{"formula": "La2Y4Sn3O2", "sg": "I4/mmm", "xc": "MACE-MPA-0 (machine-learned potential)", "shear modulus (Hill average) [GPa]": 34.83, "Young's modulus (Hill average) [GPa]": 87.34, "elastic constant C11 [GPa]": 104.4, "elastic constant C12 [GPa]": 51.30, "elastic constant C13 [GPa]": 28.63, "elastic constant C33 [GPa]": 107.7}
{"formula": "Hf6Fe5Ni", "sg": "Immm", "case": "V_Fe^0 (site 2 of 3), relative to the pure elements, supercell of 24 atoms", "xc": "SevenNet-0 (machine-learned potential)", "remark": "doubtful: it relaxed to a cell whose proportions differ from the given one's by over 8%", "formation energy [eV]": 1.43}
{"formula": "K2NaBi(10-10)", "sg": "P63/mmc", "case": "d_slab = 4.9 Å", "xc": "hybrid DFT (HSE06)", "calculated smallest direct gap [eV]": 0.553}
{"formula": "MgSc2Pd3", "sg": "P4/mmm", "case": "V_Pd^0 (next to 6 Pd and 8 Sc), supercell size: 24 atoms", "xc": "DFT (r2SCAN)", "mean outward shift of the defect site's first shell of neighbours [Å]": -0.019, "largest shift of a host atom [Å]": 0.113}